DFT results

[PBE0-D3(BJ)//ωB97X-D3(BJ)] gas-phase ion-pair formation e⁻ + W(CO)5(PMe3) → W(CO)4(PMe3)⁻ + CO⁺ + e⁻ (remark: not checked against measurements): minimum energy thermochemically required for the reaction at 0 K = 14.45 eV
[RPBE] θ-CuAl2 with Zr substituted on Al sites at the (112)[1-10] symmetric tilt grain boundary, 0.83 nm² per solute atom (remark: not checked against measurements; the fracture surfaces are metastable): free-surface minus interface segregation energy per solute atom (Rice-Wang, negative = embrittling), with the solute at its as-cleaved surface site = 1.62 eV
[r²SCAN on r²SCAN+rVV10 geometries] θ-TaN(0001), with a full layer of NH in the places of the next N, C atom (in C3H9Si; bonded to 3 H and Si; one of 3 alike) of the adsorbed product of the step N-H* + SiMe3(NMe2) → N-SiMe3* + HNMe2, 1.12 nm⁻² coverage (remark: an idealized termination; the program warned about the relaxation's electronic state; the product may have lower forms; the hole is probably overscreened in this small cell): final-state Bader charge of C, including the core-hole charge = -1.37 e, core-hole-induced increase in the adsorbate's Bader electron count (overestimates CT) = 0.29
[RPBE on r²SCAN+rVV10 geometries] polar Pca2_1 Hf0.5Zr0.5O2(001) slab between the (110) faces of two tungsten electrodes shorted together, 8 cation planes thick, ordered alloy, bcc W strained to fit the film, abrupt single-domain model, polarization counted from cubic fluorite, with Nb in place of all the outermost cations and 1/2 O added for each outermost cation at its top interface (remark: not checked against measurements; such voltages were far off in lab checks, mostly with the wrong sign): built-in voltage Vbi (top minus bottom electron barrier, D = 0) = -0.07 V